First-principles data

formula, case, functional, remark, net Al growth per cycle (300 °C) [atoms/nm²], net Ru growth per cycle (300 °C) [atoms/nm²]
"thermal ALD of RuAl on Al-terminated RuAl(100) from Ru(chd)(CO)3, then AlH(CH3)2", "doses: 10 Pa for 2 s then 100 Pa for 10 s, with 5 s purges, chd: 1,3-cyclohexadiene", a mean-field microkinetic model on optB88-vdW//rev-vdW-DF2 (worse than guessing on published processes), "this model missed its lab check; growth from the precursor alone may be false; the model has no sink for the precursor's carbon, so any that stays limits growth; some by-products' volatility is assumed; the cycles deposit an excess of the co-reactant's metal, with solid Al2O3 favoured; the co-reactant alone keeps depositing its own metal", 5.3, 0.00